Computed values

formula; space group; system; theory; remark; substitutional energy [eV]
V12Al3Ge; Pmmm; Zn substituting for Al (site 2 of 2), 1 in 6; PBEsol; -; 0.67
Bi2CuO4; P4/ncc, No. 130; Zn replacing Bi, substituted fraction x = 1/8; BEEF-vdW; "not the ground state; doubtful: it includes the strain energy of another functional's geometry"; 0.89